With HSE06+D3(BJ)-ATM, we obtain for Sc3Ga2N5 (I4/mmm) (on the lattice of Sc3In2N5) a calculated smallest direct gap of 1.510 eV.
Experimentally, SrS (Fm-3m) has a smallest direct gap of 4.83 eV (NaCl type, single crystal, 2 K, direct gap at X point). With AM05, we obtain for rock-salt SrS (No. 225) a calculated smallest direct gap of 2.860 eV.
With SCAN, we obtain for Ba2TiSnO6 (P4/mmm) (+1% biaxial strain in the (110) plane) a calculated smallest direct gap of 3.158 eV.
With GGA-PBE, we obtain for InGa2YN4 (No. 156) a calculated smallest direct gap of 0.846 eV.
With HSE06@PBE, we obtain for Mg2Zn2SeTe3 (Fmm2) (-0.5% uniaxial strain along [100]) a calculated smallest direct gap of 2.287 eV.
Calculations on BaHgF4 (No. 166) (at 2 GPa) with PBE0@PBE yield a calculated smallest direct gap of 5.317 eV.
With revTPSS, we obtain for MgCd4Zn3O8 (Pm) (-1.2% uniaxial strain along [001]) a calculated smallest direct gap of 0.255 eV.
With LDA, we obtain for TiSiC2 (No. 156) a calculated smallest direct gap of 1.287 eV.
With HSE06@PBE, we obtain for Li4TeSeO8 (No. 38) a calculated smallest direct gap of 4.441 eV.
Calculations on K2HF (No. 123) ((110)-plane biaxial strain: +3%, cell clamped out of plane) with WC yield a calculated smallest direct gap of 4.003 eV.
Calculations on Pb2SbNbO6 (Pmm2) with HSE yield a calculated smallest direct gap of 1.890 eV.
With HSE, we obtain for ScIn3N4 (No. 156) a calculated smallest direct gap of 1.593 eV.